* α-cristobalite SiO2(101) with 4.9 single silanols per nm², C atom (in a molecule with no bond to the surface; bonded to 2 C and 2 Co) of intact adsorbed dicobalt hexacarbonyl tert-butylacetylene, coverage 0.61 per nm²: PBEsol ΔSCF on r2SCAN+rVV10 geometries (remark: its lab check passed, but had no case like this) BE(C 1s) relative to E_vac of the surface prior to adsorption (single-line experimental calibration) 290.14 eV
* Si-Cl hydrolysis of Si(SiH3)3-Cl by H2O (halogen-etched Si cluster model, aqueous), model with 4 extra explicit waters, reacting associatively in pure water: ωB97M-V/SMD//B3LYP-D4 (remark: this method missed its lab check; the change with temperature is unreliable) largest free energy barrier at 80 °C measured from the reactants or any preceding minimum 37.4 kJ/mol, lg(k/s⁻¹) per bond from Eyring theory in pure H2O at 80 °C 7.3, largest free energy barrier at 160 °C measured from the reactants or any preceding minimum 51.2 kJ/mol, lg(k/s⁻¹) per bond from Eyring theory in pure H2O at 160 °C 6.8
* ferroelectric orthorhombic HfO2, silicon-yttrium pair (Si_Hf–Y_Hf), ground-state configuration in each charge state: DD-r2SCAN (remark: not checked against measurements) trace of the relaxation volume tensor for q = -1, E_F at the VBM 9.2 Å3, trace of the relaxation volume tensor for q = -1, E_F at the CBM 7.4 Å3, slope of defect formation energy vs. (001) biaxial tensile strain, charge state -1, Fermi level at VBM -229 meV/%, formation energy change per unit tensile strain under [100] uniaxial stress, q = -1, E_F at the valence band maximum -83 meV/%
* SnSSe-GaSe heterobilayer in AbbA CbA stacking with SnSSe uppermost, its Se atoms at the interface, Sn in the middle and S outermost, stacking listed bottom to top, anions in uppercase, layers strained to a common in-plane lattice constant: LDA (remark: not checked against measurements) ΔE vs. AbbA BaC stacking -3.05 meV per unit cell, van der Waals gap (distance between facing atomic planes) 2.968 Å, electrostatic potential difference (vacuum above minus vacuum below) -362.4 mV, frequency of the shearing vibration between rigid layers 17.1 cm-1, interlayer breathing mode of rigid layers 27.6 cm-1